{"formula": "Hf3WN6", "sg": "R-3", "xc": "DFT (r2SCAN)", "formation energy [eV per atom]": -1.47}
{"formula": "Ba5Ti4Ge(BO3)10", "sg": "C2/c", "xc": "r2SCAN+rVV10", "density [g/cm³]": 4.33, "energy above competing phases [meV/atom]": 12, "cohesive energy [eV/atom]": 6.67}
{"formula": "SrCoN", "sg": "I4/mmm", "xc": "hybrid DFT (HSE06)", "calculated band gap [eV]": 0.73}
{"formula": "Sc2CrMoN5", "sg": "P6_3/mmc", "xc": "DFT (r2SCAN)", "formation energy [eV per atom]": -0.96}
{"formula": "Ga2Ge3N4", "sg": "P2_1", "xc": "DFT (r2SCAN)", "density [g/cm³]": 5.53, "energy above competing phases [meV/atom]": 65, "cohesive energy [eV/atom]": 4.34}
{"formula": "LaTiBi", "sg": "P4/nmm", "xc": "DFT (r2SCAN)", "volume [Å³ per atom]": 27.8}
{"formula": "AgSbS2", "sg": "C2/c", "xc": "DFT (r2SCAN)", "density [g/cm³]": 5.45, "energy above competing phases [meV/atom]": 36, "cohesive energy [eV/atom]": 3.06, "experimental value": "AgSbS2 (miargyrite, C2/c): density = 5.25 g/cm³"}
{"formula": "Ga(CO3)F", "sg": "Pnnm", "xc": "r2SCAN+rVV10", "formation energy [eV per atom]": -1.90}
{"formula": "FeVO3", "sg": "P-1", "xc": "r2SCAN+U", "formation energy [eV per atom]": -2.08}
{"formula": "Gd2TaO5", "sg": "P-1", "xc": "DFT (r2SCAN)", "formation energy [eV per atom]": -3.49}
{"formula": "TaMo2O6", "sg": "P-421m", "xc": "r2SCAN+U", "volume [Å³ per atom]": 11.8}
{"formula": "LaGeNbSe5", "sg": "Pnma", "xc": "r2SCAN+rVV10", "formation energy [eV per atom]": -1.16}
{"formula": "YNb3C3", "sg": "P4/mmm", "xc": "DFT (r2SCAN)", "magnetic moment [μB per atom]": 0.00}
{"formula": "ZrV2O4", "sg": "P4_122", "xc": "r2SCAN+U", "formation energy [eV per atom]": -2.76}
{"formula": "FeSbO3", "sg": "R-3", "xc": "r2SCAN+U+rVV10", "volume [Å³ per atom]": 15.0}
{"formula": "PtSi3", "sg": "P-3m1", "xc": "PET-MAD, harmonic, on a structure that the potential relaxed and DFT didn't", "lowest optical phonon at Γ (negative if imaginary) by a learned potential [cm⁻¹]": 7, "highest phonon at Γ without the LO shift by a learned potential [cm⁻¹]": 504, "lowest phonon among the waves that double the cell (negative if imaginary) by a learned potential [cm⁻¹]": 3, "most imaginary phonon (negative, or 0 if there is none) by a learned potential [cm⁻¹]": 0, "top of the phonon spectrum by a learned potential [cm⁻¹]": 504, "mean phonon frequency by a learned potential [cm⁻¹]": 257}
{"formula": "V4CrGa3", "sg": "P4/mmm", "xc": "DFT (r2SCAN)", "magnetic moment [μB per atom]": 0.00}
{"formula": "GaSb", "sg": "R-3m", "xc": "r2SCAN+rVV10", "shear modulus [GPa]": 33, "Young's modulus [GPa]": 81, "experimental value": "GaSb (sphalerite, F-43m): Young's modulus = 76 GPa; GaSb (zincblende, F-43m): shear modulus = 35.4 GPa (isotropic polycrystal average)"}
{"formula": "In(NO2)3", "sg": "R-3", "xc": "DFT (r2SCAN)", "formation energy [eV per atom]": -0.41}
{"formula": "MgZr(BO3)2", "sg": "R-3", "xc": "DFT (r2SCAN)", "bulk modulus [GPa]": 149}
{"formula": "GaTiN", "sg": "P4/mmm", "xc": "DFT (r2SCAN)", "density [g/cm³]": 5.44, "energy above competing phases [meV/atom]": 222, "cohesive energy [eV/atom]": 5.18, "states at Fermi level [per eV per atom]": 0.38}
{"formula": "Ca3Ag4Au3", "sg": "Pnma", "xc": "DFT (r2SCAN)", "density [g/cm³]": 8.65, "energy above competing phases [meV/atom]": 14, "states at Fermi level [per eV per atom]": 0.33}
{"formula": "ScOsO4", "sg": "I41md", "xc": "hybrid DFT (HSE06)", "calculated least direct gap [eV]": 1.68, "density [g/cm³]": 7.29, "energy above competing phases [meV/atom]": -36}
{"formula": "WTeO6", "sg": "Imma", "xc": "DFT (r2SCAN)", "formation energy [eV per atom]": -1.59}
{"formula": "ScGaN2", "sg": "Pna2_1", "case": "NM calculation", "xc": "DFT (r2SCAN)", "volume [Å³ per atom]": 12.8}
{"formula": "K3MnGa2O6(OH)4", "sg": "P1", "xc": "DFT (r2SCAN)", "density [g/cm³]": 2.82, "energy above competing phases [meV/atom]": 46, "cohesive energy [eV/atom]": 4.05}
{"formula": "Cd3ZnSe4", "sg": "P-43m", "xc": "r2SCAN+rVV10", "volume [Å³ per atom]": 26.8}
{"formula": "Zn3O2S", "sg": "P3", "xc": "r2SCAN+rVV10", "density [g/cm³]": 5.10, "energy above competing phases [meV/atom]": 38}
{"formula": "RhTi4N3", "sg": "P6_3/mmc", "xc": "DFT (r2SCAN)", "formation energy [eV per atom]": -1.62}
{"formula": "Sr3YRuO6", "sg": "R-3c", "case": "double counting: following, bands: pbesol, kelvin: 600", "xc": "PBEsol+DMFT at 600 K", "magnetic ions' share of the states at the poorer edge of the gap by DMFT, taken as 0 if there is no gap or a wide band sets it [%]": 74}
{"formula": "V2ZnSi3", "sg": "C2", "xc": "DFT (r2SCAN)", "largest atomic moment [μB]": 0.20, "magnetisation [T]": 0.03, "size of the spin polarisation at Fermi level [%]": 7}
{"formula": "Co3Sb4", "sg": "C2/m", "xc": "r2SCAN+rVV10", "remark": "the magnetic order is undecided", "largest atomic moment [μB]": 0.14, "magnetisation [T]": 0.02, "size of the spin polarisation at Fermi level [%]": 5, "lead of parallel spins over the best other order [meV per magnetic atom]": 0.0}